Calculations on three-coordinated Si bonded to one Ge, one O and one Si near the interface of HfO2/SiO2 on Si0.5Ge0.5(001) biaxially strained to Si (0.7 Å into the Si0.5Ge0.5 from interface 1, the upper (001) face of Si0.5Ge0.5 against SiO2, total charge 0, reaction: Si-H → bare Si + H in a nearby bond) with HSE (remark: one path at one site in one model; this method missed its lab check) yield an activation barrier in the forward direction of 3.16 eV, a reverse barrier of 0.85 eV and a reaction energy ΔEr (EFS − EIS) of 2.30 eV.
Calculations on the step along [0001] on the (10-10) surface of cobalt metal in P6_3/mmc, #194 (unreconstructed, terrace ending in a close pair of planes, one layer high, from the vicinal (3-1-20) surface with terraces 6.1 Å wide, second lowest-energy edge termination in PBEsol, whose least coordinated atom is Co with 5 neighbours) with RPBE on rescaled PBEsol geometries (remark: such dipoles came out smaller than the few measured ones) yield an electric dipole moment of one repeat length of step (positive for work function change ΔΦ < 0) of 0.320 D.
Calculations on the loss of one H atom from adsorbed CHCNH to the Pt(111) surface, leaving CCNH* and H* with harmonic transition-state theory on rev-vdW-DF2 (remark: this method missed its lab check on barriers) yield a base-10 logarithm of the forward reaction rate constant in s⁻¹ at 200 °C of 5.5, a base-10 logarithm of the forward reaction rate constant in s⁻¹ at 300 °C of 6.9, a base-10 logarithm of the forward reaction rate constant in s⁻¹ at 400 °C of 7.9 and a log10 of the backward rate constant in site⁻¹ s⁻¹ at 300 °C and unit coverages of 6.5.
Calculations on a single Sn adatom at a square-microfacet (A-type) step on the Ru(0001) surface with r²SCAN+rVV10 (remark: this method missed its lab check on barriers; the program warned about an electronic state; the slab's magnetism may be an artefact) yield a push-out barrier for step descent, from the upper edge of 0.739 eV and an ES barrier for descent by exchange, E_saddle(step) − E_saddle(terrace) of 0.850 eV.
With GGA-PBEsol, we obtain for dual cation-doped m-HfO2 (P21/c) with Al on 3.12% and Y on 3.12% of cation sites and charge-compensating vacancies on 1.56% of O sites (stress-free, one quasi-random Hf30AlYO63 cell) an orientationally averaged static dielectric constant, clamped cell of 18.5, a lowest principal clamped static permittivity ε^S of 15.7, an intermediate principal component of the static permittivity tensor (clamped) of 19.6 and a highest principal static k value at fixed strain of 20.3.
Calculations on Al on C's site in 4H-SiC in P63mc (4H polytype, hexagonal (h) C site, charge +4, 1 unpaired electron, Al relaxed off the site, like an interstitial beside a vacancy, no free-carrier scattering, averaged over directions) with PBEsol (partly with r²SCAN force constants) + T-matrix and Boltzmann transport (remark: the same calculation in r2SCAN missed its lab check on dopants that give free carriers; the defect's scattering is probably a little low; leaves out scattering by the defect's spin or reorientation; rough, as its electronic state depends on the k-points; sensitive to a small gap between the defect's levels) yield a defect density required to reduce the lattice thermal conductivity by 10% at 300 K of 1.1e+18 cm^-3 and a defect density required to reduce the lattice thermal conductivity by 50% at 300 K of 2.1e+19 cm^-3.
Calculations on the addition reaction Mo((CH3)3CN)2(N(CH3)2)2 + SiH4 → Mo((CH3)3CNH)((CH3)3CN)(N(CH3)2)2(SiH3) in the gas phase with transition-state theory with Eckart tunneling on ωB97M-V//ωB97X-D3(BJ) (remark: not checked against measurements; may be far slower at low pressure) yield a base-10 logarithm of the high-pressure-limit probability of reaction per collision at 100 °C of -29.5, a base-10 logarithm of the high-pressure-limit probability of reaction per collision at 200 °C of -24.2, a base-10 logarithm of the high-pressure-limit probability of reaction per collision at 300 °C of -20.7 and a base-10 logarithm of the high-pressure-limit probability of reaction per collision at 400 °C of -18.2.
Calculations on a surface F atom (bonded to Sn of the adsorbate; 0.4 Å above the adsorbate-free surface's top heavy atom) beside reacted Sn(NMe2)4 (split into C6H18FN3Sn (with F from the slab, with no bond to the surface) and C2H6N (on Si)) on F-terminated Si(100)-(2×1) (one F per dimer atom) (coverage 0.85 per nm²) with HSE06 ΔSCF on r²SCAN+rVV10 geometries (remark: its lab check passed, but had no case like this; other products may be lower) yield a F 1s BE (vs. E_vac of the adsorbate-free surface, one-point calibration to experiment) of 689.98 eV.